Compound	Symmetry	Method	Result
CaPb2Sn3Se6	C2/m	r²SCAN+rVV10	E_above_hull 43 meV/atom; cohesive energy of the solid 3.73 eV per atom; crystal density 6.44 g/cc; formation energy E_f calculated with spin–orbit coupling (SOC) -0.770 eV per atom
CaPd2Sb2	I4/mmm	DFT (r2SCAN)	density of states at the Fermi level with spin-orbit coupling 0.35 per eV per atom